DFT results

Task: estimate the transition-state theory on RPBE with PBEsol's prefactor result for a single Rh adatom at a B step (with a triangular microfacet), with Co in every second site of its edge, of Rh(111) (remark: the same calculation in r2SCAN+rVV10 missed its lab check on barriers; the added element's arrangement is assumed; only a scale, as the barrier is under 3 kT).
Answer: hop frequency per pathway on the terrace at 400 °C 1.1e+11 s⁻¹

Task: estimate the transition-state theory on r2SCAN+rVV10 result for a single Cu adatom at a B step (with a triangular microfacet), with Ge in every second site of its edge, of Cu(111) (remark: this method missed its lab check on barriers; the added element's arrangement is assumed).
Answer: hop frequency per pathway on the terrace at 25 °C 3.6e+10 s⁻¹ and hop frequency per pathway on the terrace at 100 °C 8.2e+10 s⁻¹